HSE06 gives V10CrMo (space group C2/m) (remark: doubtful: it relaxed to a cell whose proportions differ from the given one's by over 8%) a density of states within about 0.4 eV of the Fermi energy of 0.829 states/eV per atom. r2SCAN gives Hf5Sc3In (space group #42) a density of states within about 0.4 eV of the Fermi energy of 1.179 states/eV per atom, a highest Gamma-point phonon wavenumber of the calculated cell of 215.6 cm-1 and an alloy formation enthalpy from the I4/mmm parent compounds Sc8In and Hf8In of 43.98 meV atom⁻¹. LDA gives Mg3Y6Al2In (space group #71) a density of states within about 0.4 eV of the Fermi energy of 0.625 states/eV per atom. BEEF-vdW gives Au5Ag (space group #10) a density of states within about 0.4 eV of the Fermi energy of 0.296 states/eV per atom. HSE06 predicts that Zr2VN3 (space group C2/m) has a density of states within about 0.4 eV of the Fermi energy of 0.150 states/eV per atom, a spin polarization around the Fermi energy of -37.26 % and a maximum spin magnetic moment on a single atom of 2.111 μB. LDA+SOC gives La2ZnCd3 (space group #187) a density of states within about 0.4 eV of the Fermi energy of 0.826 states/eV per atom. PBEsol gives Mg3Hf3Ni5Pd (space group Cmm2) a density of states within about 0.4 eV of the Fermi energy of 0.613 states/eV per atom, an arithmetic mean of the Voigt and Reuss shear moduli of 47.04 GPa, a Hill-averaged Young's modulus of 122.8 GPa, a highest Gamma-point phonon wavenumber of the calculated cell of 283.2 cm-1, an alloy formation enthalpy from the P4/mmm parent compounds MgHfPd2 and MgHfNi2 of 2.842 meV atom⁻¹ and a ν_VRH of 0.305. r2SCAN gives SnPbGe4 (space group Cm) a density of states within about 0.4 eV of the Fermi energy of 0.141 states/eV per atom, a highest Gamma-point phonon wavenumber of the calculated cell of 271.8 cm-1 and an alloy formation enthalpy from the Imma parent compounds SnGe2 and PbGe2 of 11.50 meV atom⁻¹. HSE06 gives SnPb3Ge8 (space group #8) a density of states within about 0.4 eV of the Fermi energy of 0.141 states/eV per atom. r2SCAN predicts that In4Co4BiSb3 (space group #215) (-1% uniaxial strain along [110]) has a density of states within about 0.4 eV of the Fermi energy of 0.740 states/eV per atom, an E_strained − E_unstrained of 0.591 meV atom⁻¹ and a uniaxial stress (+ tensile, − compressive) of -0.984 GPa. mBEEF predicts that Zr2Si (space group #140) has a density of states within about 0.4 eV of the Fermi energy of 0.528 states/eV per atom. HSE12 gives ZrSe (space group #63) a density of states within about 0.4 eV of the Fermi energy of 0.277 states/eV per atom. BEEF-vdW predicts that HfNbMoN3 (space group #149) has a density of states within about 0.4 eV of the Fermi energy of 0.254 states/eV per atom. PBEsol gives LaGdGa2Al6 (space group #38) a density of states within about 0.4 eV of the Fermi energy of 0.672 states/eV per atom, a spin polarization around the Fermi energy of -31.47 %, an arithmetic mean of the Voigt and Reuss shear moduli of 28.05 GPa, a Hill-averaged Young's modulus of 75.05 GPa, a highest Gamma-point phonon wavenumber of the calculated cell of 376.8 cm-1 and a maximum spin magnetic moment on a single atom of 6.981 μB. BEEF-vdW predicts that SrAlO3 (space group #221) has a density of states within about 0.4 eV of the Fermi energy of 0.766 states/eV per atom and a highest Gamma-point phonon wavenumber of the calculated cell of 682.1 cm-1. r2SCAN predicts that In2Sc5TiAg4 (space group I4/mmm) has a density of states within about 0.4 eV of the Fermi energy of 0.719 states/eV per atom, a spin polarization around the Fermi energy of 11.73 %, a highest Gamma-point phonon wavenumber of the calculated cell of 231.9 cm-1 and a maximum spin magnetic moment on a single atom of 1.500 μB. WC gives VMo (space group #221) a density of states within about 0.4 eV of the Fermi energy of 0.839 states/eV per atom and a ΔH_mix from the Im-3m end members Mo and V of -122.4 meV atom⁻¹. SCAN+rVV10 predicts that ZrMo2N3 (space group R32) has a density of states within about 0.4 eV of the Fermi energy of 0.467 states/eV per atom. r2SCAN+SOC gives CaZn2SiGe (space group Cmcm) a density of states within about 0.4 eV of the Fermi energy of 0.211 states/eV per atom. PBEsol gives In3NSb2 (space group #156) a density of states within about 0.4 eV of the Fermi energy of 0.193 states/eV per atom. PBEsol predicts that ScV3B8 (space group #191) has a density of states within about 0.4 eV of the Fermi energy of 0.298 states/eV per atom, an arithmetic mean of the Voigt and Reuss shear moduli of 253.2 GPa, a Hill-averaged Young's modulus of 578.7 GPa, an elastic constant C11 of 662.2 GPa, an elastic constant C12 of 95.29 GPa and an elastic constant C13 of 115.0 GPa. WC predicts that TaNb3V4Al4 (space group #25) (+1% biaxial strain in the (001) plane, other dimensions held) has a density of states within about 0.4 eV of the Fermi energy of 0.912 states/eV per atom. r2SCAN predicts that MgMnPt2 (space group #65) has a density of states within about 0.4 eV of the Fermi energy of 0.261 states/eV per atom, a spin polarization around the Fermi energy of -9.28 %, a highest Gamma-point phonon wavenumber of the calculated cell of 310.0 cm-1 and a maximum spin magnetic moment on a single atom of 4.165 μB. PBEsol predicts that TaVPt6 (space group #65) has a density of states within about 0.4 eV of the Fermi energy of 0.692 states/eV per atom, a spin polarization around the Fermi energy of 15.14 %, an arithmetic mean of the Voigt and Reuss shear moduli of 126.1 GPa, a Hill-averaged Young's modulus of 329.6 GPa, a highest Gamma-point phonon wavenumber of the calculated cell of 194.1 cm-1 and a maximum spin magnetic moment on a single atom of 0.695 μB.